First-principles data

Compound	Symmetry	Case	Method	Remark	Highest zone-center phonon [cm⁻¹]
Cd2GeSiP4	I-4	at 3 GPa	DFT (r2SCAN)	without LO-TO splitting	486
Zr3S2Se4	P-3m1	biaxial ε_∥ = +2%, (0001) plane	rVV10+SOC	without LO-TO splitting	291
NiZnGe	Imma	-	DFT (PBEsol)	without LO-TO splitting	311
Ag3As	Pmmn	-	DFT (PBEsol)	without LO-TO splitting	161
CdHgS2	R3m	-	DFT (r2SCAN)	without LO-TO splitting	291
In2Bi2Se5	P-3m1	biaxial ε_∥ = -1.5%, (0001) plane	rVV10	without LO-TO splitting	163
NbOsAs	F-43m	-	GAM	without LO-TO splitting	207
Sc2FeRuIn2	Amm2	+1.2% strain applied along the [100] axis	SOGGA	without LO-TO splitting	284